Task: estimate the rev-vdW-DF2 result for the reaction Ir(EtCp)(cod)* + O* → Ir(cod)* + cyclo[C(CH2CH3)(O)CHCHCHCH]* on Ir(111) (cod: 1,5-cyclooctadiene) (remark: DFT didn't follow the whole path).
Answer: d(Ir–C) at the transition state for the bond being cleaved 2.27 Å, C-O bond length in the transition state (forming bond) 3.70 Å, magnitude of the TS imaginary frequency with the slab atoms held fixed 39 cm^-1, Q_ads^TS (Bader, net) -0.60 e and ΔZPE‡ (forward) -0.09 eV